## chalcopyrite MgSiAs₂, Ga substituting for Mg, 1/16 substitution
HSE06 results
remark: doubtful: it includes the strain energy of another functional's geometry
energy of substitution: 1.77 eV

## chalcopyrite GaCuS₂ (I4̄2d), Se substituting for S, 1/16 substitution
PBEsol results
energy of substitution: 0.36 eV

## tetragonal Hf₃Ge₂ (P4/mbm), Co substituting for Hf (4-fold site), 1/18 substitution
r²SCAN+rVV10 results
remark: doubtful: it includes the strain energy of another functional's geometry
energy of substitution: 1.62 eV

## monoclinic InSc₂Y₃N₆ (Cm), O substituting for N (next to 2 In, 3 Sc and 1 Y), 1/12 substitution
r²SCAN+D3(BJ) results
energy of substitution: -2.74 eV

## hexagonal Au₂Nb (P6/mmm), Mn substituting for Au, 1/18 substitution
PET-OMat-S (machine-learned potential) results
energy of substitution: 0.53 eV

## YAu4 (C2/m), Ag substituting for Au, 1 in 24
r2SCAN results
energy of substitution: 0.29 eV

## 2H-TaS2 (P63/mmc), Si substituting for S, 1 in 16
HSE06 results
remark: doubtful: it includes the strain energy of another functional's geometry
energy of substitution: 3.46 eV

## monoclinic FeRbSe₂ (C2/c), P substituting for Se, 1/16 substitution
r²SCAN+rVV10 results
remark: doubtful: it includes the strain energy of another functional's geometry
energy of substitution: 1.97 eV

## cubic K3Bi (Fm-3m), Sb substituting for Bi, 1 in 8
r2SCAN results
energy of substitution: -0.16 eV

## hexagonal Zn₂AgCa₂P₃ (P6₃/mmc), S substituting for P (4-fold site), 1/18 substitution
PET-OMat-S+D3(BJ) (machine-learned potential) results
energy of substitution: -0.56 eV

## rhombohedral V₂CS₂ (R3̄m), Bi substituting for S, 1/14 substitution
optB88-vdW results
remark: doubtful: it includes the strain energy of another functional's geometry
energy of substitution: 1.65 eV

## tetragonal Al₃GaSc₂N₆ (P4mm), In substituting for Al (site 3 of 3), 1/12 substitution
AM05 results
remark: doubtful: it includes the strain energy of another functional's geometry
energy of substitution: 3.39 eV